Simulation summary

At the DFT-r2SCAN level, orthorhombic FePd₅ (Cmmm, No. 65) shows a rms displacement along one axis at 298 K (Fe) of 0.083 Å and a rms displacement along one axis at 298 K (Pd) of 0.074 Å.

According to DFT-r2SCAN, Tl6TeO6 (R-3) has a rms displacement along one axis at 298 K (Tl) of 0.153 Å, a rms displacement along one axis at 298 K (Te) of 0.103 Å and a rms displacement along one axis at 298 K (O) of 0.135 Å.